First-principles data

Crystal	Symmetry	Theory	Remark	Formation energy [eV per atom]	lab value
HgMgSe2	P-6m2, No. 187	LDA	doubtful: it includes the strain energy of another functional's geometry	-0.6	-
SnSiS2F2	Pmn21, No. 31	LDA	-	-1.5	-
scandium sesquioxide (Sc2O3)	R-3, No. 148	r²SCAN	doubtful: it includes the strain energy of another functional's geometry	-3.8	Sc2O3 (Ia-3): formation enthalpy = -1870 kJ/mol, or -3.87 eV/atom
Mg2PI	P3m1	PBEsol	-	-0.7	-
MoTiN2	Pmm2, No. 25	PBEsol	-	-1.3	-
Ti4C3	R3m	PBEsol	-	-0.8	-
ZrPb2GeO6	Amm2, No. 38	MACE-MPA-0 (machine-learned potential)	-	-2.1	-
Li2P3	C2/m, No. 12	rev-vdW-DF2	doubtful: it includes the strain energy of another functional's geometry	-0.3	-